Calculated properties

When Sn5Ge2Si3 (space group R3m) is calculated with DFT (r2SCAN), the formation energy per atom is 0.12 eV/atom.
We ran DFT (r2SCAN) on Cu$_{3}$AlGa$_{2}$Te$_{6}$ (space group Cm) (Cm order with 33% unlike pairs) and found that its formation energy per atom is -0.28 eV/atom.
When PbCdSn$_{2}$S$_{4}$ (space group P2/m) is calculated with DFT (r2SCAN), the formation energy per atom is -0.52 eV/atom.
We ran DFT (r2SCAN) on MnAu5Al (space group P4/mmm) and found that its formation energy per atom is -0.25 eV/atom.